First-principles data

We ran LDA on ordered AlAs₀.₂₅Sb₀.₇₅ in R3m, #160 and found that its mean electron effective mass is 0.12 electron masses.